scalar-relativistic r2SCAN gives the isolated neutral Kr–Ba diatomic system (lowest state found, repulsive part of V(R), classical collision of moving Ba with stationary Kr, lab-frame projectile energy) (remark: not checked against measurements) a cross-section for nuclear stopping at an energy of 264 eV of 748 eV Å², a cross-section for nuclear stopping at an energy of 792 eV of 1330 eV Å², a cross-section for nuclear stopping at an energy of 2639 eV of 2320 eV Å² and a cross-section for nuclear stopping at an energy of 7916 eV of 3660 eV Å².
scalar-relativistic r2SCAN gives the isolated neutral Se–Tl diatomic system (lowest state found, repulsive part of V(R), classical collision of moving Tl with stationary Se, lab-frame projectile energy) (remark: not checked against measurements) a cross-section for nuclear stopping at an energy of 359 eV of 727 eV Å², a cross-section for nuclear stopping at an energy of 1076 eV of 1420 eV Å², a cross-section for nuclear stopping at an energy of 3588 eV of 2730 eV Å² and a cross-section for nuclear stopping at an energy of 10764 eV of 4480 eV Å².
scalar-relativistic r2SCAN gives an isolated pair of neutral Ag and La atoms (lowest electronic state found, classical scattering by the repulsive part of the potential, La striking Ag at rest, by laboratory energy) (remark: not checked against measurements) a cross-section for nuclear stopping at an energy of 229 eV of 593 eV Å², a cross-section for nuclear stopping at an energy of 686 eV of 1180 eV Å², a cross-section for nuclear stopping at an energy of 2288 eV of 2290 eV Å² and a cross-section for nuclear stopping at an energy of 6863 eV of 3720 eV Å².
scalar-relativistic r2SCAN predicts that an isolated pair of neutral Cr and Hg atoms (lowest electronic state found, classical scattering by the repulsive part of the potential, Cr striking Hg at rest, by laboratory energy) (remark: not checked against measurements) has a cross-section for nuclear stopping at an energy of 126 eV of 192 eV Å², a cross-section for nuclear stopping at an energy of 378 eV of 355 eV Å², a cross-section for nuclear stopping at an energy of 1259 eV of 661 eV Å² and a cross-section for nuclear stopping at an energy of 3778 eV of 1080 eV Å².
scalar-relativistic r2SCAN predicts that the isolated neutral Cu–Sn diatomic system (lowest state found, repulsive part of V(R), classical collision of moving Sn with stationary Cu, lab-frame projectile energy) (remark: not checked against measurements) has a cross-section for nuclear stopping at an energy of 287 eV of 565 eV Å², a cross-section for nuclear stopping at an energy of 860 eV of 1100 eV Å², a cross-section for nuclear stopping at an energy of 2868 eV of 1980 eV Å² and a cross-section for nuclear stopping at an energy of 8604 eV of 3170 eV Å².
scalar-relativistic r2SCAN predicts that the isolated neutral Na–Bi diatomic system (lowest state found, repulsive part of V(R), classical collision of moving Bi with stationary Na, lab-frame projectile energy) (remark: not checked against measurements) has a cross-section for nuclear stopping at an energy of 1009 eV of 722 eV Å², a cross-section for nuclear stopping at an energy of 3027 eV of 1310 eV Å², a cross-section for nuclear stopping at an energy of 10090 eV of 2230 eV Å² and a cross-section for nuclear stopping at an energy of 30270 eV of 3310 eV Å².
scalar-relativistic r2SCAN predicts that an isolated pair of neutral Ga and Tl atoms (lowest electronic state found, classical scattering by the repulsive part of the potential, Tl striking Ga at rest, by laboratory energy) (remark: not checked against measurements) has a cross-section for nuclear stopping at an energy of 393 eV of 720 eV Å², a cross-section for nuclear stopping at an energy of 1179 eV of 1410 eV Å², a cross-section for nuclear stopping at an energy of 3931 eV of 2640 eV Å² and a cross-section for nuclear stopping at an energy of 11794 eV of 4390 eV Å².
scalar-relativistic r2SCAN gives the isolated neutral H–Sr diatomic system (lowest state found, repulsive part of V(R), classical collision of moving H with stationary Sr, lab-frame projectile energy) (remark: not checked against measurements) a cross-section for nuclear stopping at an energy of 101 eV of 2.54 eV Å², a cross-section for nuclear stopping at an energy of 303 eV of 3.27 eV Å², a cross-section for nuclear stopping at an energy of 1012 eV of 3.55 eV Å² and a cross-section for nuclear stopping at an energy of 3035 eV of 3.37 eV Å².
scalar-relativistic r2SCAN gives the isolated neutral Be–Ru diatomic system (lowest state found, repulsive part of V(R), classical collision of moving Ru with stationary Be, lab-frame projectile energy) (remark: not checked against measurements) a cross-section for nuclear stopping at an energy of 1221 eV of 392 eV Å², a cross-section for nuclear stopping at an energy of 3664 eV of 653 eV Å², a cross-section for nuclear stopping at an energy of 12215 eV of 980 eV Å² and a cross-section for nuclear stopping at an energy of 36644 eV of 1230 eV Å².
scalar-relativistic r2SCAN gives the isolated neutral Xe–Hg diatomic system (lowest state found, repulsive part of V(R), classical collision of moving Hg with stationary Xe, lab-frame projectile energy) (remark: not checked against measurements) a cross-section for nuclear stopping at an energy of 253 eV of 740 eV Å², a cross-section for nuclear stopping at an energy of 758 eV of 1450 eV Å², a cross-section for nuclear stopping at an energy of 2528 eV of 2820 eV Å² and a cross-section for nuclear stopping at an energy of 7583 eV of 4710 eV Å².
scalar-relativistic r2SCAN gives an isolated pair of neutral Cr and Os atoms (lowest electronic state found, classical scattering by the repulsive part of the potential, Os striking Cr at rest, by laboratory energy) (remark: not checked against measurements) a cross-section for nuclear stopping at an energy of 466 eV of 613 eV Å², a cross-section for nuclear stopping at an energy of 1398 eV of 1230 eV Å², a cross-section for nuclear stopping at an energy of 4659 eV of 2410 eV Å² and a cross-section for nuclear stopping at an energy of 13976 eV of 3970 eV Å².
scalar-relativistic r2SCAN predicts that the isolated neutral Pd–Hf diatomic system (lowest state found, repulsive part of V(R), classical collision of moving Pd with stationary Hf, lab-frame projectile energy) (remark: not checked against measurements) has a cross-section for nuclear stopping at an energy of 160 eV of 359 eV Å², a cross-section for nuclear stopping at an energy of 479 eV of 724 eV Å², a cross-section for nuclear stopping at an energy of 1596 eV of 1440 eV Å² and a cross-section for nuclear stopping at an energy of 4789 eV of 2450 eV Å².
scalar-relativistic r2SCAN gives the isolated neutral O–Lu diatomic system (lowest state found, repulsive part of V(R), classical collision of moving O with stationary Lu, lab-frame projectile energy) (remark: not checked against measurements) a cross-section for nuclear stopping at an energy of 109 eV of 44.7 eV Å², a cross-section for nuclear stopping at an energy of 327 eV of 84.8 eV Å², a cross-section for nuclear stopping at an energy of 1091 eV of 150 eV Å² and a cross-section for nuclear stopping at an energy of 3274 eV of 218 eV Å².
scalar-relativistic r2SCAN gives an isolated pair of neutral Rb and Sb atoms (lowest electronic state found, classical scattering by the repulsive part of the potential, Rb striking Sb at rest, by laboratory energy) (remark: not checked against measurements) a cross-section for nuclear stopping at an energy of 170 eV of 452 eV Å², a cross-section for nuclear stopping at an energy of 511 eV of 827 eV Å², a cross-section for nuclear stopping at an energy of 1702 eV of 1510 eV Å² and a cross-section for nuclear stopping at an energy of 5106 eV of 2380 eV Å².
scalar-relativistic r2SCAN predicts that the isolated neutral H–Si diatomic system (lowest state found, repulsive part of V(R), classical collision of moving H with stationary Si, lab-frame projectile energy) (remark: not checked against measurements) has a cross-section for nuclear stopping at an energy of 104 eV of 4.83 eV Å², a cross-section for nuclear stopping at an energy of 311 eV of 5.12 eV Å² and a cross-section for nuclear stopping at an energy of 1036 eV of 4.73 eV Å².
scalar-relativistic r2SCAN gives the isolated neutral Mo–Hg diatomic system (lowest state found, repulsive part of V(R), classical collision of moving Hg with stationary Mo, lab-frame projectile energy) (remark: not checked against measurements) a cross-section for nuclear stopping at an energy of 309 eV of 743 eV Å², a cross-section for nuclear stopping at an energy of 927 eV of 1430 eV Å², a cross-section for nuclear stopping at an energy of 3091 eV of 2770 eV Å² and a cross-section for nuclear stopping at an energy of 9272 eV of 4650 eV Å².
scalar-relativistic r2SCAN predicts that the isolated neutral Ar–Br diatomic system (lowest state found, repulsive part of V(R), classical collision of moving Ar with stationary Br, lab-frame projectile energy) (remark: not checked against measurements) has a cross-section for nuclear stopping at an energy of 150 eV of 273 eV Å², a cross-section for nuclear stopping at an energy of 450 eV of 478 eV Å², a cross-section for nuclear stopping at an energy of 1500 eV of 761 eV Å² and a cross-section for nuclear stopping at an energy of 4500 eV of 1100 eV Å².
scalar-relativistic r2SCAN predicts that an isolated pair of neutral Te atoms (lowest electronic state found, classical scattering by the repulsive part of the potential, Te striking Te at rest, by laboratory energy) (remark: not checked against measurements) has a cross-section for nuclear stopping at an energy of 200 eV of 595 eV Å², a cross-section for nuclear stopping at an energy of 600 eV of 1140 eV Å², a cross-section for nuclear stopping at an energy of 2000 eV of 2140 eV Å² and a cross-section for nuclear stopping at an energy of 6000 eV of 3420 eV Å².
scalar-relativistic r2SCAN gives the isolated neutral As–Se diatomic system (lowest state found, repulsive part of V(R), classical collision of moving Se with stationary As, lab-frame projectile energy) (remark: not checked against measurements) a cross-section for nuclear stopping at an energy of 205 eV of 416 eV Å², a cross-section for nuclear stopping at an energy of 616 eV of 769 eV Å², a cross-section for nuclear stopping at an energy of 2054 eV of 1430 eV Å² and a cross-section for nuclear stopping at an energy of 6162 eV of 2230 eV Å².
scalar-relativistic r2SCAN predicts that the isolated neutral Ni–Rh diatomic system (lowest state found, repulsive part of V(R), classical collision of moving Ni with stationary Rh, lab-frame projectile energy) (remark: not checked against measurements) has a cross-section for nuclear stopping at an energy of 157 eV of 278 eV Å², a cross-section for nuclear stopping at an energy of 471 eV of 535 eV Å², a cross-section for nuclear stopping at an energy of 1570 eV of 1010 eV Å² and a cross-section for nuclear stopping at an energy of 4711 eV of 1660 eV Å².
scalar-relativistic r2SCAN gives the isolated neutral Lu–W diatomic system (lowest state found, repulsive part of V(R), classical collision of moving Lu with stationary W, lab-frame projectile energy) (remark: not checked against measurements) a cross-section for nuclear stopping at an energy of 195 eV of 486 eV Å², a cross-section for nuclear stopping at an energy of 586 eV of 989 eV Å², a cross-section for nuclear stopping at an energy of 1952 eV of 2020 eV Å² and a cross-section for nuclear stopping at an energy of 5855 eV of 3630 eV Å².
scalar-relativistic r2SCAN predicts that an isolated pair of neutral B and O atoms (lowest electronic state found, classical scattering by the repulsive part of the potential, B striking O at rest, by laboratory energy) (remark: not checked against measurements) has a cross-section for nuclear stopping at an energy of 168 eV of 91.1 eV Å², a cross-section for nuclear stopping at an energy of 503 eV of 136 eV Å², a cross-section for nuclear stopping at an energy of 1676 eV of 157 eV Å² and a cross-section for nuclear stopping at an energy of 5027 eV of 152 eV Å².
scalar-relativistic r2SCAN gives the isolated neutral Ag–Ta diatomic system (lowest state found, repulsive part of V(R), classical collision of moving Ag with stationary Ta, lab-frame projectile energy) (remark: not checked against measurements) a cross-section for nuclear stopping at an energy of 160 eV of 378 eV Å², a cross-section for nuclear stopping at an energy of 479 eV of 747 eV Å², a cross-section for nuclear stopping at an energy of 1596 eV of 1470 eV Å² and a cross-section for nuclear stopping at an energy of 4788 eV of 2510 eV Å².
scalar-relativistic r2SCAN gives the isolated neutral Ar–Cs diatomic system (lowest state found, repulsive part of V(R), classical collision of moving Cs with stationary Ar, lab-frame projectile energy) (remark: not checked against measurements) a cross-section for nuclear stopping at an energy of 433 eV of 811 eV Å², a cross-section for nuclear stopping at an energy of 1298 eV of 1390 eV Å², a cross-section for nuclear stopping at an energy of 4327 eV of 2230 eV Å² and a cross-section for nuclear stopping at an energy of 12981 eV of 3230 eV Å².
scalar-relativistic r2SCAN gives the isolated neutral Tc–Ba diatomic system (lowest state found, repulsive part of V(R), classical collision of moving Tc with stationary Ba, lab-frame projectile energy) (remark: not checked against measurements) a cross-section for nuclear stopping at an energy of 171 eV of 441 eV Å², a cross-section for nuclear stopping at an energy of 514 eV of 873 eV Å², a cross-section for nuclear stopping at an energy of 1713 eV of 1640 eV Å² and a cross-section for nuclear stopping at an energy of 5139 eV of 2670 eV Å².
scalar-relativistic r2SCAN predicts that an isolated pair of neutral Na and Re atoms (lowest electronic state found, classical scattering by the repulsive part of the potential, Na striking Re at rest, by laboratory energy) (remark: not checked against measurements) has a cross-section for nuclear stopping at an energy of 112 eV of 79.8 eV Å², a cross-section for nuclear stopping at an energy of 337 eV of 141 eV Å², a cross-section for nuclear stopping at an energy of 1123 eV of 242 eV Å² and a cross-section for nuclear stopping at an energy of 3370 eV of 365 eV Å².
scalar-relativistic r2SCAN predicts that the isolated neutral Rb–Zr diatomic system (lowest state found, repulsive part of V(R), classical collision of moving Zr with stationary Rb, lab-frame projectile energy) (remark: not checked against measurements) has a cross-section for nuclear stopping at an energy of 207 eV of 527 eV Å², a cross-section for nuclear stopping at an energy of 620 eV of 962 eV Å², a cross-section for nuclear stopping at an energy of 2067 eV of 1660 eV Å² and a cross-section for nuclear stopping at an energy of 6202 eV of 2600 eV Å².
scalar-relativistic r2SCAN predicts that an isolated pair of neutral Ti and Rb atoms (lowest electronic state found, classical scattering by the repulsive part of the potential, Rb striking Ti at rest, by laboratory energy) (remark: not checked against measurements) has a cross-section for nuclear stopping at an energy of 279 eV of 541 eV Å², a cross-section for nuclear stopping at an energy of 836 eV of 966 eV Å², a cross-section for nuclear stopping at an energy of 2786 eV of 1630 eV Å² and a cross-section for nuclear stopping at an energy of 8357 eV of 2370 eV Å².
scalar-relativistic r2SCAN gives an isolated pair of neutral S and Ir atoms (lowest electronic state found, classical scattering by the repulsive part of the potential, S striking Ir at rest, by laboratory energy) (remark: not checked against measurements) a cross-section for nuclear stopping at an energy of 117 eV of 112 eV Å², a cross-section for nuclear stopping at an energy of 350 eV of 218 eV Å², a cross-section for nuclear stopping at an energy of 1167 eV of 393 eV Å² and a cross-section for nuclear stopping at an energy of 3500 eV of 604 eV Å².
scalar-relativistic r2SCAN gives an isolated pair of neutral He and Br atoms (lowest electronic state found, classical scattering by the repulsive part of the potential, Br striking He at rest, by laboratory energy) (remark: not checked against measurements) a cross-section for nuclear stopping at an energy of 2096 eV of 277 eV Å², a cross-section for nuclear stopping at an energy of 6289 eV of 407 eV Å², a cross-section for nuclear stopping at an energy of 20963 eV of 501 eV Å² and a cross-section for nuclear stopping at an energy of 62889 eV of 536 eV Å².
scalar-relativistic r2SCAN gives the isolated neutral N–Sn diatomic system (lowest state found, repulsive part of V(R), classical collision of moving N with stationary Sn, lab-frame projectile energy) (remark: not checked against measurements) a cross-section for nuclear stopping at an energy of 112 eV of 61.8 eV Å², a cross-section for nuclear stopping at an energy of 335 eV of 107 eV Å², a cross-section for nuclear stopping at an energy of 1118 eV of 175 eV Å² and a cross-section for nuclear stopping at an energy of 3354 eV of 233 eV Å².
scalar-relativistic r2SCAN gives the isolated neutral Ni–Kr diatomic system (lowest state found, repulsive part of V(R), classical collision of moving Ni with stationary Kr, lab-frame projectile energy) (remark: not checked against measurements) a cross-section for nuclear stopping at an energy of 170 eV of 303 eV Å², a cross-section for nuclear stopping at an energy of 510 eV of 579 eV Å², a cross-section for nuclear stopping at an energy of 1700 eV of 1090 eV Å² and a cross-section for nuclear stopping at an energy of 5101 eV of 1670 eV Å².